Formula	Theory	Radiative coefficient B [10⁻¹⁰ cm³/s]	Log10 of the direct electron Auger coefficient Cn [cm⁶/s]	Height of the lowest X or L valley [eV]
GaInSb<sub>2</sub> structure	VASP (mBJ)	0.240	-26.05	0.333